1. full-Heusler VFe2Al, -0.5% (001) biaxial strain: SCAN cell volume per atom 11.1 Å³ per atom
2. C12F8AuN5O3 in C2: r2SCAN+D3(BJ) (remark: doubtful: it includes the strain energy of another functional's geometry) formation energy from the elements -0.44 eV atom⁻¹
3. Hg3MgSe2Te2 in R3m: PBEsol cell volume per atom 31.1 Å³ per atom
4. C6H8Cl6Cu2N4 in P-1, -1.6% biaxial strain in the (001) plane: PBEsol+DMFT (remark: not the ground state) long-time d-shell moment in the paramagnet (maximum over sites) 0.049 μB, max. d-shell μ_inst 0.316 μB, ratio of the quasiparticle effective mass to the band mass 1.006
5. Re3Ir in Pm-3m, no. 221: PBEsol density of states within about 0.2 eV of the Fermi energy 0.734 states/eV per atom, average electron speed at the Fermi level 5.525 10⁵ m/s, G_VRH 224.0 GPa, aggregate Young's modulus Y (VRH) 567.8 GPa, elastic constant C11 605.9 GPa, elastic constant C12 306.9 GPa
6. AuSnBi in R-3m: rVV10 bulk elastic modulus 40 GPa
7. uranium boron carbide (UBC) in Cmcm, no. 63: r²SCAN (remark: without LO-TO splitting) highest optical phonon frequency at Γ 952 cm-1
8. Co8Ni in I4/mmm: PBEsol cell volume per atom 10.4 Å³ per atom